First-principles data

We ran r2SCAN ΔSCF on r2SCAN+rVV10 geometries on a surface Ru atom (bonded to 9 Ru, and to N of the adsorbate; 0.1 Å above the adsorbate-free surface's top heavy atom; one of 2 alike) beside intact adsorbed Ti(NMe2)4 on bare Ru(0001) (coverage 0.99 per nm²) (remark: its lab check passed, but had no case like this) and found that its core-level Ru 3d5/2 binding energy (from the Fermi level, calibrated to one measured line) is 279.82 eV, its core-level Ru 3d5/2 binding-energy shift (relative to the substrate's own line) is -0.17 eV, its initial-state part of the Ru 3d5/2 shift (relative to the substrate's own line) is -0.18 eV and its final-state (screening) part of the Ru 3d5/2 shift (relative to the substrate's own line) is 0.01 eV.
We ran RPBE ΔSCF on r2SCAN+rVV10 geometries on a surface Ru atom (bonded to 6 Al and 4 Ru, and to Cl of the adsorbate; 0.1 Å above the adsorbate-free surface's top heavy atom; one of 2 alike) beside intact adsorbed BCl3 on pristine RuAl (110) facet (1.00 nm⁻² coverage) (remark: its lab check passed, but had no case like this; its calibration, in a metal, may not carry over; at best metastable, as a reacted form is lower) and found that its core-level Ru 3d5/2 binding energy (from the Fermi level, calibrated to one measured line) is 278.71 eV.